Compound & Space group & Functional & Remark & Result \\
\hline
ScCl$_2$Br & C2/m, #12 & r2SCAN+D3(BJ) & - & enthalpy of formation -2.40 eV atom⁻¹ \\
Mg$_6$HgS$_6$Se & R3m, #160 & HSE06 & without LO-TO splitting & highest Γ-point phonon frequency 415 cm^-1 \\